formula  symmetry  theory  remark  result
PtAc6I10  No. 2  r2SCAN+rVV10  the crystal is unstable  energy required to liberate iodine as a solid 2.32 eV per I atom
Cs5SeI3  No. 193  r2SCAN+rVV10  the crystal is unstable  energy required to liberate iodine as a solid 3.34 eV per I atom
MgK2SbI  No. 194  optB86b-vdW  the crystal is unstable  energy required to liberate iodine as a solid 2.69 eV per I atom
SnI4 (tin tetraiodide)  No. 215  r2SCAN+rVV10  the crystal is unstable  energy required to liberate iodine as a solid 0.15 eV per I atom
PdIn2I8  C2/m  optB86b-vdW  the crystal is unstable  energy required to liberate iodine as a solid 0.05 eV per I atom
Sn4Cs7I3  No. 215  r2SCAN+rVV10  the crystal is unstable  energy required to liberate iodine as a solid 2.90 eV per I atom
InI (indium monoiodide)  No. 63  r2SCAN+rVV10  -  energy required to liberate iodine as a solid 1.04 eV per I atom; weight loss as iodine in the first decomposition step 52.5 %
YCa2I6  No. 10  r2SCAN+rVV10  the crystal is unstable  energy required to liberate iodine as a solid 2.09 eV per I atom